## amorphous In₂O₃, O atom (bonded to 4 In; 2.98 Å from the defect) at an O vacancy (charge 0; the missing O was bonded to 4 In; nearest metals In at 2.0 Å, In at 2.1 Å, In at 2.3 Å, In at 2.8 Å and In at 3.4 Å)
HSE06 on r²SCAN geometries results
remark: such values missed their lab check; a learned potential made the glass; the structure isn't a minimum in HSE06; it may ionize in a larger cell
quadrupole coupling C_Q of ¹⁷O: -2.60 MHz

## (SH + H)/Ge(100)-(2×1) with one pair on every dimer and all pairs oriented alike along the row, band of the Ge-S stretch of SH bonded to Ge (one mode per cell) at the reacting site after the step S-H* + MoO2Cl2 → S-MoO2Cl* + HCl, lateral cell size 1.3 nm²
r²SCAN+rVV10 results
remark: the product may have lower forms
harmonic wavenumber: 380 cm-1
harmonic wavenumber with D in place of H: 372 cm-1

## rhombohedral indium gallium zinc oxide (ZnInGaO₄) (space group #160), Sc at the Ga position, chemically ordered cell with 1 × 10²⁰ neutral defects per cm³, at 300 K within the relaxation time approximation
r²SCAN + T-matrix and Boltzmann transport results
remark: this method missed its lab check; the real, disordered material conducts heat much less well
phonon mean free path (below which 50% of the heat is carried): 150 nm

## a free-standing (100) film of 6 cation layers cut from polar orthorhombic (Pca21) HfO2, polar axis c, with 4 H2O taken up on each face per 25 Å² cell
PBEsol on r²SCAN+rVV10 geometries results
remark: the same calculation in r2SCAN+rVV10 missed its lab check; the bare film is only metastable
energy change from the bare film (per H2O taken up, negative if favorable): -1.074 eV